Within rev-vdW-DF2, the band of the bend of OH bonded to Si (mixed with the Si-O stretch of OH bonded to Si; one mode per cell) at the reacting site before the step O-Hf(OMe)3* → O-HfH(OMe)2* + H2C=O (earlier: Hf(OMe)4 monomer binds at O-H and loses OMe as MeOH) on SiO₂(101) (α-cristobalite, 4.9 single silanols/nm²) (cell area 1.6 nm²) (remark: not checked against measurements) is found to have an absolute IR intensity A per cell (E-field perpendicular to the surface) of 50 km/mol.